DFT results

At the AM05 level, HfZrTi2O8 (P2) shows a mean atomic volume of 12.7 Å³/atom.
At the GW (G₀W₀@PBE) level, pyrite-type titanium(IV) oxide (Pa-3) shows a computed band-gap energy of 2.59 eV. Experimentally, TiO2 (anatase, I41/amd) has a band gap of 3.2 eV (bulk value).
At the DFT-LDA level, the (11-20) surface plane of ZrTiN2 (zirconium titanium nitride) (R-3m) (9.3 Å thick layer) (remark: doubtful) shows a density of states N(E) averaged over approximately E_F ± 0.2 eV of 0.345 states/eV per atom.
At the DFT-LDA level, CaZrS3 (calcium zirconium sulfide) (Pnma) (remark: doubtful: it includes the strain energy of another functional's geometry) shows an E_form of -1.93 eV/atom.
According to r²SCAN, the point defect S_N in HfN (hafnium(III) nitride) (P63/mmc) (-3% biaxial strain in the (0001) plane, 1/18 doping) has a density of states N(E) averaged over approximately E_F ± 0.4 eV of 0.283 states/eV per atom.
According to DFT-LDA, C3 N3 Nb8 (C222) has a density of states N(E) averaged over approximately E_F ± 0.4 eV of 0.447 states/eV per atom and a mixing energy relative to Nb4N3 and Nb4C3 in the I4/mmm structure of 8.148 meV/atom.
According to MACE-MPA-0 (machine-learned potential), an ultrathin sheet of Pb4 S1 Se2 Te1 (Cm) (1-layer slab) (remark: doubtful: it includes the strain energy of another functional's geometry) has an E_form of -0.45 eV/atom.
At the PBE+D3(BJ) level, As1 In3 P2 (P3m1) shows a computed energy separation between the highest filled and lowest empty states of 0.141 eV.
At the GGA-PBE level, the (11-20) surface plane of HfMoN2 (hafnium molybdenum nitride) (P-6m2) (4.4 Å thick layer) shows a density of states N(E) averaged over approximately E_F ± 0.2 eV of 0.669 states/eV per atom.
At the r²SCAN+D3(BJ) level, an ultrathin sheet of In3 S1 Se2 (Cm) (1-layer slab) shows a cleaving energy of 0.26 J/m2.
At the r²SCAN level, A15 Nb3Pb (Pm-3n) shows a density of states N(E) averaged over approximately E_F ± 0.4 eV of 1.084 states/eV per atom.
According to GGA-PBEsol, AlGaS3 (aluminum gallium sulfide) (R3c) has a directionally averaged hole effective mass (harmonic mean) of 0.599 m0, a Voigt–Reuss–Hill shear modulus of 45.89 GPa, a modulus of elasticity (Hill average) of 119.6 GPa, an elastic constant C11 of 173.5 GPa, an elastic constant C12 of 78.49 GPa and an elastic constant C13 of 59.35 GPa.
At the HSEsol level, the (0001) surface plane of Rh2S3 (dirhodium trisulfide) (R-3c) (7.9 Å thick layer) shows an ionisation energy of 5.72 eV.
At the HSE level, pyrite-type magnesium ditelluride(111) surface (8.2 Å thick layer) (remark: doubtful: the step to a band edge, which was taken from another method's bands, may not hold here) shows an electron work function of 5.01 eV.
At the GGA-PBEsol level, the (11-20) surface plane of ScTaC2 (scandium tantalum carbide) (R-3m) (9.5 Å thick layer) shows a mean NN distance of 2.131 Å, a film thickness (nucleus to nucleus) of 7.888 Å and a min. internuclear distance of 2.038 Å.
At the PBE+D3(BJ) level, Ge1 Mg2 O6 Si1 (Cm) shows an effective mass of electrons of 0.42 m0.
At the HSE06@PBE level, β-carborundum(110) surface (film thickness: 13.9 Å, termination: H) shows an ionisation energy of 5.66 eV.
According to PBE+D3(BJ), the neutral point defect S_i in niningerite (magnesium monosulfide) (Mg-rich case, periodic cell with 32 atoms) (remark: doubtful: it includes the strain energy of another functional's geometry) has a formation energy E_f of 5.63 eV.
According to GGA-PBEsol, HfSi2 (C2/c) has an a-axis lattice constant of 3.653 Å, a unit cell dimension b of 14.36 Å and a c-axis length of 3.635 Å.
According to GGA-PBEsol, Nb substituting for W in hexagonal WSi2 (P6222) (1 in 9) has a computed energy separation between the highest filled and lowest empty states of 0.000 eV.
According to PET-OMat-S (machine-learned potential), Mg4ZnCd3Te8 (magnesium zinc cadmium telluride) (R3m) has a Voigt–Reuss–Hill shear modulus of 12.80 GPa, a modulus of elasticity (Hill average) of 34.21 GPa, an elastic constant C11 of 55.55 GPa, an elastic constant C12 of 26.33 GPa, an elastic constant C13 of 22.65 GPa and an elastic constant C33 of 58.53 GPa.
At the PBE+D3(BJ) level, K3RbNa4Te4 (potassium rubidium sodium telluride) (P-43m) shows a computed band-gap energy of 2.08 eV.
According to PBE+D3(BJ), the point defect I_Te (next to 3 Sc) in Sb1 Sc1 Se1 Te2 (R3m) (site fraction 1/14) (remark: doubtful) has a density of states N(E) averaged over approximately E_F ± 0.4 eV of 0.174 states/eV per atom.
According to PET-OMAD-S (machine-learned potential), the (11-20) surface plane of In2Al3As5 (indium aluminum arsenide) (R3m) (4.1 Å thick layer) has a surface formation energy of 0.57 J/m2.